Calculated properties

Q: What does DFT-r2SCAN give for HfTi2MnCo8 in R3m?
A: The bulk modulus is 178 GPa.

Q: What does DFT-r2SCAN give for Ni8MgY3 in R3m, No. 160?
A: The bulk modulus is 130 GPa.